First-principles data

Calculations on an extra Mo atom in hydrogenated amorphous silicon carbonitride (SiCN:H) with 21% H (charge +3, Fermi level at mid-gap, mean over cells' lowest sites) with HSE06 on r2SCAN geometries (remark: not checked against measurements; the glass is a bond-switching model; the guest binds to a flaw of the glass in some cells; the glass settled further in some cells) yield a formation energy with μ_Mo set to the energy of an isolated Mo atom of -1.17 eV.